Simulation summary

Calculations on NaTaH<sub>4</sub> (R-3m) with r2SCAN meta-GGA yield a theoretical band gap of 0.00 eV.
With r2SCAN meta-GGA, we obtain for KLiCa<sub>2</sub>(PO<sub>4</sub>)<sub>2</sub> (P-3) a theoretical band gap of 6.62 eV.
With HSE06 hybrid DFT, we obtain for SrCl<sub>2</sub> (P4/nmm) a theoretical band gap of 5.91 eV. Experiment gives SrCl2 (Fm-3m) a band gap of 7.5 eV.
Calculations on Hg<sub>2</sub>SO<sub>4</sub> (C2) with HSE06 hybrid DFT yield a theoretical band gap of 3.79 eV.
With DD-r2SCANH with spin-orbit coupling, we obtain for KMoO<sub>3</sub>F (P2<sub>1</sub>/m) a theoretical band gap of 6.69 eV.
With HSE06 hybrid DFT, we obtain for TlBC<sub>4</sub>N<sub>4</sub> (I-4m2) a theoretical band gap of 6.51 eV.
With HSE06 hybrid DFT, we obtain for AgPb<sub>2</sub>InS<sub>4</sub> (C2/m) a theoretical band gap of 1.28 eV.
With r2SCAN+rVV10, we obtain for LiAuNb<sub>2</sub>O<sub>6</sub> (R3) a theoretical band gap of 1.94 eV.
Calculations on Na<sub>2</sub>O<sub>2</sub> (Pa-3) with r2SCAN+rVV10 yield a theoretical band gap of 3.46 eV.
With HSE06 hybrid DFT, we obtain for Ga<sub>3</sub>Po<sub>2</sub>Br<sub>5</sub> (P1) a theoretical band gap of 2.25 eV.
With r2SCAN meta-GGA, we obtain for CsGaGe5AsTe (Amm2) a theoretical band gap of 0.00 eV.
Calculations on Sn(NH<sub>2</sub>)<sub>2</sub>F<sub>2</sub> (C2/m) with HSE06+D3 yield a theoretical band gap of 4.82 eV.
Calculations on MgB<sub>2</sub>H<sub>6</sub> (R-3) with HSE06 hybrid DFT yield a theoretical band gap of 5.52 eV.
Calculations on Cs2CrSnBr6 (P4/mmm) with HSE06 hybrid DFT yield a theoretical band gap of 0.42 eV.
Calculations on litharge (PbO) with HSE06+D3 yield a theoretical band gap of 1.76 eV. In the lab, it shows a band gap of 1.9 eV (litharge (α, tetragonal)).
Calculations on Ba<sub>2</sub>YAsO<sub>6</sub> (Fm-3m) with r2SCAN meta-GGA yield a theoretical band gap of 4.20 eV.
Calculations on ScPdZn (P-62m) with r2SCAN meta-GGA yield a theoretical band gap of 0.00 eV.
Calculations on TaTc<sub>3</sub>C (Pm-3m) with r2SCAN meta-GGA yield a theoretical band gap of 0.00 eV.
Calculations on TmHg<sub>2</sub>Zn (Fm-3m) with r2SCAN meta-GGA (remark: 4f levels left out) yield a theoretical band gap of 0.00 eV.
Calculations on MoO<sub>3</sub> (Cc) with DD-r2SCANH with spin-orbit coupling yield a theoretical band gap of 4.00 eV. When MoO3 (Pnma) is measured, the band gap is 2.9 eV.
Calculations on TlAlSe<sub>2</sub> (I4/mcm) with HSE06 hybrid DFT yield a theoretical band gap of 1.05 eV.
Calculations on LaYBr<sub>6</sub> (R3) with HSE06 hybrid DFT yield a theoretical band gap of 5.01 eV.
With HSE06 hybrid DFT, we obtain for Sr<sub>2</sub>SeS (R-3m) a theoretical band gap of 3.19 eV.
Calculations on La<sub>2</sub>ZnO<sub>4</sub> (Cmce) with r2SCAN meta-GGA yield a theoretical band gap of 2.05 eV.